Calculated properties

The (100) surface of anhydrite II (calcium sulphate) (10.5 Å thick) was studied in PBEsol0, where its calculated band gap E<sub>g</sub> equals 8.13 eV.
A neutral missing hydrogen atom (v<sub>H</sub>) in a sheet of H<sub>2</sub>P<sub>2</sub>ZrO<sub>6</sub> (33-site supercell) was studied in PBE (remark: doubtful), where its conduction band minimum below the vacuum level equals 3.86 eV.
Within r²SCAN, tetragonal Ta<sub>3</sub>B<sub>2</sub> (P4/mbm) is found to have an electronic density of states near the Fermi level (within about 0.2 eV) of 0.264 states/eV per atom.
Within LDA, an omega-phase titanium(10-10) slab (16.7 Å thick) is found to have a mean NN distance of 2.630 Å, a film thickness measured between the outermost atomic centers of 15.12 Å and a smallest interatomic separation of 2.548 Å.